{"formula": "In2F3", "sg": "C2/m", "case": "(010) surface, 8.6 Å film", "xc": "PBEsol", "surface formation energy [J m-2]": 0.3}
{"formula": "MgScNi", "sg": "Cmcm", "xc": "mBEEF", "computed bandgap [eV]": 0.0}
{"formula": "GeTiTe3", "case": "isolated sheet", "xc": "PBEsol", "DOS near EF (about ±0.4 eV) [states/eV per atom]": 0.628, "spin polarization near EF [%]": 15.72, "maximum site-projected spin moment [μB]": 0.190}
{"formula": "VMo2", "sg": "C2/m", "xc": "r²SCAN+rVV10", "computed bandgap [eV]": 0.0}
{"formula": "Hf2Sn2S3Se5", "sg": "P3m1", "case": "Bi substituting for Se (site 3 of 5), 1 in 15", "xc": "rVV10", "remark": "doubtful: the moment doesn't fit the electron count, so bands are partly filled on this k-mesh", "net μ_spin per cell [μB]": 0.750, "maximum site-projected spin moment [μB]": 0.202}
{"formula": "Pd3K2Se4", "sg": "Fddd", "xc": "TASK", "computed largest energy gap near the Fermi level [eV]": 1.302, "computed highest occupied to lowest unoccupied eigenvalue gap [eV]": 1.302}
{"formula": "YHBrI", "sg": "P-3m1", "xc": "HSE06+D3", "mean atomic volume [Å3/atom]": 25}
{"formula": "RhNiTa", "sg": "C2", "xc": "HISS", "remark": "doubtful: the cell and its end members may not have kept one structure", "mixing enthalpy with respect to Immm TaRh2 and Immm TaNi2 [meV per atom]": -78.82}